tetragonal RuNiCuAl2 [#107] by MVS → calculated bandgap energy 0.00 eV
tetragonal SrNi2P2(1 0 0) slab [#139], 11.7-Å-thick slab by DFT-HSE06 → calculated bandgap energy 0.00 eV [experiment: bulk SrNi2P2 (phase not stated): band gap = 0 eV (a metal, no gap)]
monoclinic Hf4S5SeTe2 [#6], free-standing 2D crystal, thickness 1 layer by rev-vdW-DF2 → calculated bandgap energy 0.00 eV
YbHg2 [P6/mmm], (10-11) surface, 10.6 Å film by HSE03 → calculated bandgap energy 0.00 eV
rhombohedral Ca4PdAu2Ag(11-20) slab [#166], 12.6-Å-thick slab by optPBE-vdW → calculated bandgap energy 0.00 eV
monoclinic Y2PtGa2 [#12] by DFT (LDA) → calculated bandgap energy 0.00 eV
rhombohedral Zr2VSe6 [#148], free-standing 2D crystal, thickness 1 layer by BEEF-vdW → calculated bandgap energy 0.00 eV
tetragonal PtSe(1 0 1) slab [#84], 9.6-Å-thick slab by GW (G0W0 from r2SCAN) → calculated bandgap energy 0.83 eV
ramsdellite TiO2 [#62] by HSE03 → calculated bandgap energy 3.79 eV [experiment: TiO2 (phase not stated): band gap = 3.0 eV (bulk)]
tetragonal BaMgAg(1 0 0) slab [#129], 7.0-Å-thick slab by HSE12s → calculated bandgap energy 0.00 eV
AgAsS [Pnma] by HISS → calculated bandgap energy 0.88 eV
tetragonal Ti4IrRh [#123] by DFT-HSE06 → calculated bandgap energy 0.00 eV
monoclinic MnPd10(1 0 0) slab [#12], 13.4-Å-thick slab by vdW-DF2 → calculated bandgap energy 0.00 eV
tetragonal ZrTaIr2(1 1 0) slab [#123], 6.3-Å-thick slab by DFT-HSE06 → calculated bandgap energy 0.00 eV
AuAlS2 [P42/m], (101) surface, 8.3 Å film by DFT-r2SCAN → calculated bandgap energy 2.77 eV
tetragonal LaZnPO(1 0 1) slab [#129], 10.9-Å-thick slab by HSEsol+SOC → calculated bandgap energy 1.79 eV [experiment: bulk LaZnPO (P4/nmm): band gap = 1.5 eV (approximate)]
CdHg2Se2Te [Cmc21], (100) surface, 19.8 Å film by HISS → calculated bandgap energy 1.33 eV
orthorhombic RuCo5Al6(0 1 0) slab [#65], 18.1-Å-thick slab by DFT-HSE06 → calculated bandgap energy 0.00 eV
trigonal In2GaN3 [#164] by DFT-HSE06 → calculated bandgap energy 1.47 eV
La4Cu2O [I4/mmm], (100) surface, 7.4 Å film by DFT-HSE06 → calculated bandgap energy 0.00 eV
tetragonal Pb4CdS5(0 0 1) slab [#87], 8.8-Å-thick slab by HISS → calculated bandgap energy 2.04 eV
rhombohedral Sc4HfAl2(0001) slab [#166], 21.8-Å-thick slab by LDA (VWN) → calculated bandgap energy 0.00 eV
rhombohedral BaRhCu2 [#160] by r2SCAN+SOC → calculated bandgap energy 0.00 eV
monoclinic In8TeSeS2 [#8] by DFT-HSE06 → calculated bandgap energy 0.00 eV
Pd8AuIn2 [C2/m] by DFT-HSE06 → calculated bandgap energy 0.00 eV
cubic Tl2PtCl6(1 1 1) slab [#225], 22.4-Å-thick slab by DFT-r2SCAN → calculated bandgap energy 1.88 eV
SrO3 [Aea2] by DSH → calculated bandgap energy 7.01 eV
TaMo [C2/m], (100) surface, 7.9 Å film by r2SCAN+SOC → calculated bandgap energy 0.00 eV
Cu8Al, (100) slab, approximately 8 Å thick, {110} in cubic notation, with cobalt replacing the outermost copper by DFT-HSE06 → calculated bandgap energy 0.00 eV
monoclinic Sc4Ag2HgAl [#12] by DFT-PBEsol → calculated bandgap energy 0.00 eV
CaCO3-IIIb by DFT-HSE06 → calculated bandgap energy 6.96 eV
hexagonal Rh3Cu(11-20) slab [#187], 6.7-Å-thick slab by HSE12 → calculated bandgap energy 0.00 eV